Calculated properties

rev-vdW-DF2 run on Ru(CH3)Cl3(a) → RuCl3(a) + CH3(a) at the Al-terminated RuAl(100) surface (remark: further bonds break past the saddle) finished: Ru-C bond length in the transition state (breaking bond) = 2.82 Å, magnitude of the TS imaginary frequency with the slab atoms held fixed = 47 cm^-1, net Bader charge of the adsorbate at the transition state = -3.00 e, zero-point energy correction to the forward activation energy = -0.05 eV